| Crystal | Symmetry | Case | Method | Result |
|---|---|---|---|---|
| ScInN₂ | R-3m | - | DFT (PBE) | hole conductivity effective mass (directional harmonic mean) 0.422 m_0; GH 110.9 GPa; modulus of elasticity (Hill average) 275.7 GPa; c11 354.1 GPa; c12 102.4 GPa |
| CaMg₂Bi₂ | P-3m1 | - | r2SCAN meta-GGA | softest optical mode frequency at q = 0 (negative if unstable) 58.58 cm⁻¹ |
| Sn2SSe | R-3m | - | DFT (PBEsol) | average volume per atom 25.0 Å³/atom |
| Ta5Cr3Al2C6 | P3m1 | -1.5% biaxial strain in the (0001) plane | DFT (PBE) | relative change in the (0001) interplanar spacing 1.331 % |
| RuIn3 | P42/mnm | +1.5% uniaxial strain along [001] | DFT (PBEsol) | ΔE vs. the undeformed cell 1.202 meV per atom; applied uniaxial stress (σ > 0 for tension) 1.189 GPa |
| GeSe | - | free-standing 2D crystal, +1.5% biaxial strain in its plane | PBEsol+SOC | conduction band minimum below the vacuum level 3.54 eV |
| In2AlN3 | Imm2 | - | DFT (PBEsol) | electron effective mass 0.09 m_0 |
| Pb₂HfRuO₆ | P4/mmm | at 3 GPa | MACE-MPA-0 (machine-learned potential) | average volume per atom 13.4 Å³/atom |